First-principles data

compound, space group, theory, remark, result
AuCu2Pt, F-43m, EAM (force field), -, stiffness matrix element C11 119.1 GPa; stiffness matrix element C12 152.9 GPa; stiffness matrix element C44 66.18 GPa
CsNaH2, R-3m, PET-OMat-S (machine-learned potential), -, stiffness matrix element C11 16.43 GPa; stiffness matrix element C12 14.77 GPa; stiffness matrix element C13 5.69 GPa; stiffness matrix element C33 32.48 GPa; stiffness matrix element C44 9.31 GPa
Ba2SbTaO6, R-3, MACE-MPA-0 (machine-learned potential), doubtful: the cell is unstable against strain in DFT, stiffness matrix element C11 140.1 GPa; stiffness matrix element C12 164.5 GPa; stiffness matrix element C13 91.77 GPa; stiffness matrix element C33 182.5 GPa; stiffness matrix element C44 28.80 GPa
PbZn2PSb, P4mm, PET-OMAD-S (machine-learned potential), -, stiffness matrix element C11 57.24 GPa; stiffness matrix element C12 28.60 GPa; stiffness matrix element C13 40.84 GPa; stiffness matrix element C33 72.01 GPa; stiffness matrix element C44 -10.38 GPa
ScLuS3, R-3c, MACE-MPA-0 (machine-learned potential), -, stiffness matrix element C11 -325.3 GPa; stiffness matrix element C12 524.6 GPa; stiffness matrix element C13 39.37 GPa; stiffness matrix element C33 62.51 GPa; stiffness matrix element C44 -9.26 GPa
MoAl2, Fm-3m, SevenNet-l3i5 (machine-learned potential), -, stiffness matrix element C11 75.03 GPa; stiffness matrix element C12 75.66 GPa; stiffness matrix element C44 -15.92 GPa
lanthanum yttriate (LaYO3), P3m1, MACE-MPA-0 (machine-learned potential), -, stiffness matrix element C11 186.0 GPa; stiffness matrix element C12 132.7 GPa; stiffness matrix element C13 80.82 GPa; stiffness matrix element C33 138.8 GPa; stiffness matrix element C44 62.38 GPa
AgScGe2O6, R-3, SevenNet-0 (machine-learned potential), -, stiffness matrix element C11 218.8 GPa; stiffness matrix element C12 84.43 GPa; stiffness matrix element C13 23.02 GPa; stiffness matrix element C33 68.58 GPa; stiffness matrix element C44 -2.34 GPa
Cd2SbBr, R-3m, PET-OMat-S (machine-learned potential), -, stiffness matrix element C11 35.90 GPa; stiffness matrix element C12 38.55 GPa; stiffness matrix element C13 23.09 GPa; stiffness matrix element C33 51.26 GPa; stiffness matrix element C44 4.04 GPa
Ag4NBr, P-43m, PET-OMat-S (machine-learned potential), -, stiffness matrix element C11 19.02 GPa; stiffness matrix element C12 45.88 GPa; stiffness matrix element C44 -1.28 GPa
half-Heusler HfNiPb, -, DFT-PBEsol, doubtful, stiffness matrix element C11 240.8 GPa; Poisson's ratio νH in the Hill approximation 0.264; polycrystalline longitudinal sound velocity 4.217 km s⁻¹
PdCu7In4, P-3m1, PET-OMat-S (machine-learned potential), -, stiffness matrix element C11 155.0 GPa; stiffness matrix element C12 98.27 GPa; stiffness matrix element C13 71.36 GPa; stiffness matrix element C33 160.8 GPa; stiffness matrix element C44 5.09 GPa